Within HSE06, the V_N–Be_Ga center in hexagonal GaN (charge +1, spin 1/2, about C3v symmetry, nucleus: Ga with 3 N at 1.90 to 1.91 Å, with the most spin, mean of 3 alike) (remark: this charge is never the stable one; the isotropic part lacks core polarization) is found to have a ⁶⁹Ga principal hyperfine coupling constant (smallest in magnitude) of 122 MHz, an intermediate-magnitude principal value of the ⁶⁹Ga hyperfine tensor of 123 MHz and a ⁶⁹Ga principal hyperfine coupling constant (largest in magnitude) of 228 MHz.

Within HSE06, a Nb_Ga center in β-Ga2O3 (charge +1, spin 1/2, on the Ga site with 6 O at a mean 2.00 Å, about Cs symmetry, nucleus: Ga with 4 O at 1.82 to 1.88 Å, 3.49 Å from the atom with the most spin, mean of 2 alike) (remark: rough, as it's sensitive to the k-mesh; the isotropic part lacks core polarization) is found to have a ⁶⁹Ga principal hyperfine coupling constant (smallest in magnitude) of 12.6 MHz, an intermediate-magnitude principal value of the ⁶⁹Ga hyperfine tensor of 12.7 MHz and a ⁶⁹Ga principal hyperfine coupling constant (largest in magnitude) of 14.8 MHz.